Simulation summary

formula & system & functional & remark & log10 of the number of barrier crossings per second per free site from the gas at 1 Torr, 100 °C & log10 of the number of barrier crossings per second per free site from the gas at 1 Torr, 200 °C & log10 of the number of barrier crossings per second per free site from the gas at 1 Torr, 300 °C & log10 of the number of barrier crossings per second per free site from the gas at 1 Torr, 400 °C & log10 of the surface reaction rate constant in s⁻¹, starting from the adsorbed state, at 100 °C & log10 of the surface reaction rate constant in s⁻¹, starting from the adsorbed state, at 200 °C \\
\hline
hydroxylated α-cristobalite SiO2(101) with 4.9 single silanols per nm² & reaction O-H* + Si(nPr)Cl3 → O-Si(nPr)Cl2* + HCl (first ligand exchange), A = 1.63 nm² per surface cell & transition-state theory on r²SCAN+rVV10 & this method missed its lab check on barriers; a higher saddle may lie on the way & -4.9 & -4.1 & -3.6 & -3.2 & 0.3 & 2.6 \\